| Compound | System | Method | Remark | Site-averaged initial-state O 1s CLBE shift relative to the same sites without the defect [eV] |
|---|---|---|---|---|
| InGaZnO4 (amorphous, low density, 4.75 g/cm³) | 14 O atoms (those within 4 Å of the defect) at an O vacancy holding one H (charge -1; as H on metal; the missing O was bonded to 3 In; nearest metals In at 1.7 Å, In at 1.7 Å, In at 2.2 Å, Zn at 3.1 Å and Zn at 3.3 Å) | r2SCAN meta-GGA | not checked against measurements; a learned potential made the glass; it may ionize in a larger cell; metals trap two of the electrons, and in HSE06 such forms are almost never as stable as charge +1; without the cell's charged background, about 0.2 eV higher per unit of positive charge | -0.07 |